DFT results

formula  symmetry  case  method  remark  result
rhombohedral BiHg2Cl  R3m  -  GGA-PBE  -  DOS near E_F (about ±0.2 eV) 0.203 states/eV per atom
R8 germanium  -  (11-20) biaxial strain, ε = -0.75%  GFN1-xTB (tight binding)  -  DOS near E_F (about ±0.2 eV) 0.092 states/eV per atom; strain energy 0.873 meV/atom; average in-plane normal stress (+ tensile, − compressive) -0.843 GPa
hexagonal tantalum diselenide (TaSe2)  P63/mmc  -  optB88-vdW  -  DOS near E_F (about ±0.2 eV) 0.871 states/eV per atom
SrRu2As2  I4/mmm  -3% uniaxial strain along [100]  GGA-PBEsol  -  DOS near E_F (about ±0.2 eV) 0.376 states/eV per atom; strain energy 7.946 meV/atom; uniaxial stress (tension positive) -4.052 GPa
bct tin  I4/mmm  starting from the Immm structure  GGA-PBEsol  -  DOS near E_F (about ±0.2 eV) 0.534 states/eV per atom; average Fermi velocity 15.29 10⁵ m/s; energy referenced to the white-tin (A5) structure 24.81 meV/atom
trigonal PbSnIn2Sr2  P3m1  at the lattice parameters of Sr2In2GaPb  optB88-vdW  -  DOS near E_F (about ±0.2 eV) 0.310 states/eV per atom
ScCo2  Fd-3m  -  GGA-PBE  -  DOS near E_F (about ±0.2 eV) 1.118 states/eV per atom; spin polarization near the Fermi level -47.81 %; largest atomic spin magnetic moment 1.087 μB
EuGa4  I4/mmm  +4.5% biaxial strain in the (001) plane  LDA (VWN)  doubtful  DOS near E_F (about ±0.2 eV) 0.455 states/eV per atom; spin polarization near the Fermi level 29.70 %
monoclinic Pb4SiGe3  Pm  -  GGA-PBEsol  -  DOS near E_F (about ±0.2 eV) 0.359 states/eV per atom
tetragonal Co2W  I4/mmm  -  GGA-PBE  -  DOS near E_F (about ±0.2 eV) 1.242 states/eV per atom; average Fermi velocity 2.865 10⁵ m/s; spin polarization near the Fermi level -38.36 %; largest atomic spin magnetic moment 1.134 μB
GeSiCSn  P3m1  -  AM05  -  DOS near E_F (about ±0.2 eV) 0.067 states/eV per atom
MoCo2Al  Fm-3m  -1.5% uniaxial strain along [001]  GGA-PBE  -  DOS near E_F (about ±0.2 eV) 0.878 states/eV per atom; average Fermi velocity 2.446 10⁵ m/s; spin polarization near the Fermi level 25.75 %; largest atomic spin magnetic moment 1.136 μB
rhombohedral Ga2NP  R-3m  at the lattice parameters of Al2NP  r²SCAN  -  DOS near E_F (about ±0.2 eV) 0.223 states/eV per atom; average Fermi velocity 9.655 10⁵ m/s
trigonal Ti2ZrN3  P-3m1  uniaxially strained by -1.5% along [0001]  GGA-PBE  -  DOS near E_F (about ±0.2 eV) 0.369 states/eV per atom; strain energy 2.575 meV/atom; uniaxial stress (tension positive) -5.290 GPa
diindium tritelluride (In2Te3)  -  isolated sheet, in-plane ε_xx = ε_yy = +2.25%  r2SCAN+D3(BJ)  doubtful  DOS near E_F (about ±0.2 eV) 0.267 states/eV per atom
monoclinic Ni3CoSi4  Pm  (100) biaxial strain, ε = +3%  optB88-vdW  -  DOS near E_F (about ±0.2 eV) 0.299 states/eV per atom